Simulation summary

GGA-PBEsol run on Zr₃C₂ [R3m, #160] finished: single-crystal elastic constant C33 = 234.9 GPa, single-crystal elastic constant C44 = 29.96 GPa, unscreened plasma energy averaged over polarisation directions = 2.618 eV, intraband plasma energy for polarisation parallel to the basal plane = 2.973 eV, free-carrier plasma energy in the c direction = 1.698 eV, direction-averaged ρλ = 25.65 10⁻¹⁶ Ω m²
GGA-PBEsol run on zinc telluride [P6₄22, #181] finished: lowest zone-centre optic mode frequency (negative when imaginary) = 43.38 cm⁻¹
HSE06 hybrid DFT run on ordered CaCu₂Se₀.₅S₁.₅ [Cm, #8] finished: heat of formation = -1.10 eV/atom
HSE06 hybrid DFT run on ordered In₀.₆Al₀.₄P₀.₆Sb₀.₄ [R3m, #160], applied [112̄0]–[0001] shear of +2.25% finished: calculated direct gap E_g,dir = 0.230 eV, strain energy per atom = 1.255 meV atom⁻¹, σ_shear = 0.660 GPa